formula & case & theory & remark & result \\
\hline
CCCHCO* dissociation into CHCC* and CO* on Rh(100) & - & r2SCAN+rVV10//rev-vdW-DF2 & the same calculation in rev-vdW-DF2 missed its lab check & E_a from the adsorbed reactant 0.49 eV \\
reaction Ru(C6H6)(chd)* → Ru(chd)* + C6H6* on Al/Ru-terminated RuAl(110) & chd: 1,3-cyclohexadiene & rev-vdW-DF2 & this method missed its lab check; the path may rise further; only an estimate, as no saddle converged & E_a from the adsorbed reactant 1.38 eV; transition-state energy relative to the gas-phase reactant 0.26 eV \\
*IrO(CH₂CHCHCH₂) → *Ir(CH₂CHCHCH₂) + *O over Ir(211) & - & optB88-vdW//rev-vdW-DF2 & the same calculation in rev-vdW-DF2 missed its lab check & E_a from the adsorbed reactant 0.53 eV \\
HCOOH* → CHOH* + O* on Ru(101̄5) at a p-cymene precoverage of 0.6 nm⁻² & 1.69 nm² cell, cymene: p-cymene & RPBE//rev-vdW-DF2 & an adsorbed state may be short-lived; the barrier may be far too high, as the path may not begin at the reactant's lowest pose; the search may have missed a lower arrangement of the layer & E_a from the adsorbed reactant 0.81 eV \\
the reaction cyclo[CH(CH2CH3)CH2CH2CH2CH2]* → cyclo[C(CH2CH3)CH2CH2CH2CH2]* + H* on Al-terminated NiAl(100) & - & RPBE//rev-vdW-DF2 & further bonds break past the saddle; the reactant is unbound in this method, so this means little & E_a from the adsorbed reactant 1.28 eV \\
reaction Zr(CH₃C(CH₂)CH₃)Cl₃* → ZrCl₃* + CH₃C(CH₂)CH₃* on Al-terminated D023-ZrAl₃(110) & - & optB88-vdW//rev-vdW-DF2 & the same calculation in rev-vdW-DF2 missed its lab check & E_a from the adsorbed reactant 1.21 eV \\
H loss from cyclo[CH₂CH₂CH₂CH₂CH]* to the surface, giving cyclo[CH₂CH₂CH₂CHCH]* + H*, on Cu(111) & - & RPBE//rev-vdW-DF2 & - & E_a from the adsorbed reactant 0.68 eV \\
the reaction MoO2(acac)2* → MoO2(CH3C(O)CC(CH3)O)(acac)* + H* on Mo(110) precovered with 9.1 O per nm² & 1.75 nm² cell, acac: acetylacetonate & RPBE//rev-vdW-DF2 & the barrier may be too high, as the path starts above the reactants' lowest state & E_a from the adsorbed reactant 1.33 eV; transition-state energy relative to the gas-phase reactant 0.01 eV; change in transition-state energy from the clean surface, with both energies relative to the gas 2.05 eV \\
reaction Hf(NH3)CpCl* → Hf(NH3)(Cp)* + Cl* on Hf/N-terminated HfN(100) & - & RPBE//rev-vdW-DF2 & - & E_a from the adsorbed reactant 0.46 eV \\
reaction SiH3CH3* → CH3* + SiH3* on Si-terminated CoSi2(111) precovered with 5.4 CH3 per nm² & in-plane cell area 1.12 nm² & rev-vdW-DF2 & this method missed its lab check on clean surfaces' barriers; the surface itself rearranges & E_a from the adsorbed reactant 1.81 eV; transition-state energy relative to the gas-phase reactant 1.48 eV \\
reaction Ni(EtCp)2* → Ni(EtCp)* + (EtCp)* on Ni/Si-terminated NiSi(111) precovered with 2.6 N(CH3)2 per nm² & in-plane cell area 1.54 nm² & rev-vdW-DF2 & this method missed its lab check on clean surfaces' barriers; a lower path may have been missed; only an estimate, as no saddle converged & E_a from the adsorbed reactant 1.44 eV \\
formation of CN* and H* from HCN* on the Al/Co-terminated CoAl(110) slab with Al preadsorbed at an areal density of 14.3 nm⁻² & in-plane cell area 0.91 nm² & rev-vdW-DF2 & this method missed its lab check on clean surfaces' barriers & E_a from the adsorbed reactant 1.49 eV; E_TS − E(separately adsorbed products) 1.46 eV; transition-state energy relative to the gas-phase reactant -0.22 eV; change in transition-state energy from the clean surface, with both energies relative to the gas 1.10 eV \\
the reaction CH3CCHCCH2* → CH3CCHCCH* + H* on Sc/Si-terminated ScSi(010) (axes c < a < b) & - & rev-vdW-DF2 & this method missed its lab check & E_a from the adsorbed reactant 0.94 eV \\
the reaction AlH3(N(CH3)3)* → AlH2(N(CH3)3)* + H* on Al-terminated γ-TiAl(110) precovered with 8.8 CH3 per nm² & 1.37 nm² cell & RPBE//rev-vdW-DF2 & the surface itself rearranges; the layer rearranges into a lower form than its reference; it may split as it lands; counts from the reactant's rearranged layer; the search may have missed a lower arrangement of the layer; may include a further rebuilding of the surface; the layer is metastable & E_a from the adsorbed reactant 0.91 eV \\
reaction CoCp(CO)2* → Co(cyclo[CCHCHCHCH])(CO)2* + H* on Co/Si-terminated CoSi(100) precovered with 20.5 Co per nm² & in-plane cell area 1.56 nm² & rev-vdW-DF2 & this method missed its lab check on clean surfaces' barriers; a pose with a barely broken bond is lower; an adsorbate's ring lies on the surface, and has nearly left its metal; an adsorbed state may be short-lived; it may split as it lands & E_a from the adsorbed reactant 0.54 eV \\